Computed values

monoclinic ZrO2 (space group P21/c), Sr on Zr's site, charge -1, spin 1/2, about C1 symmetry, nucleus: Zr with 7 O at 2.03 to 2.32 Å, 3.92 Å from the atom with the most spin
functional: DFT-HSE06
remark: this charge is never the stable one; the isotropic part lacks core polarization
axial hyperfine parameter b of ⁹¹Zr (defined by A∥ = a + 2b): -3.78 MHz